non-polar orthorhombic (Pbcn) HfO2 with La on 6.25% of the cation sites, compensating vacancies on 1.56% of the O sites and uncompensated vacancies on 1.56% of the O sites, stress-free, one quasi-random Hf30La2O62 cell
functional: r²SCAN+rVV10
average QTAIM atomic charge of La: 2.14 e
average QTAIM atomic charge of Hf: 2.69 e
average QTAIM atomic charge of O: -1.37 e

centrosymmetric orthorhombic (Pbcn) HfO2 with La dopants on 6.25% of the metal sites and dopant-compensating vacancies on 1.56% of the O sites, clamped to the polar phase's (001) plane at -1% biaxial strain, in its own lowest orientation, one quasi-random Hf30La2O63 cell
functional: r²SCAN+rVV10
average QTAIM atomic charge of La: 2.16 e
average QTAIM atomic charge of Hf: 2.73 e
average QTAIM atomic charge of O: -1.37 e

polar orthorhombic (Pca21) ZrO2 with La on 12.5% of the cation sites and compensating vacancies on 3.12% of the O sites, clamped to the polar phase's (111) plane at 0% biaxial strain, in its own lowest orientation, one quasi-random Zr28La4O62 cell
functional: r²SCAN+rVV10
remark: the best-oriented polar phase is strongly distorted
average QTAIM atomic charge of La: 2.15 e
average QTAIM atomic charge of Zr: 2.68 e
average QTAIM atomic charge of O: -1.35 e